HSE06 run on InGa4PAs4 (Imm2), (010) face, 8.1-Å-thick slab finished: electron affinity (EA) = 3.74 eV